Q: What does QSGW give for BiCdO2Cl (P21/m) (cell and ions relaxed in r2SCAN+rVV10)?
A: The calculated band-gap energy is 5.56 eV.

Task: estimate the revPBE result for Rb4Ge(P2S6)2 (C2/c) (remark: it relaxed far from the starting structure).
Answer: calculated band-gap energy 2.31 eV
In experiments on Rb4Ge(P2S6)2 (monoclinic), the band gap is 3.0 eV.

Task: estimate the rev-vdW-DF2 result for Cs2Ba3(P2O7)2 (P212121).
Answer: calculated band-gap energy 4.81 eV

Task: estimate the r2SCANh result for SbSeI (Pnma) (on the r2SCAN+rVV10 structure).
Answer: calculated band-gap energy 2.09 eV
In the lab, SbSeI (Pnma) shows a band gap of 1.66 eV (indirect).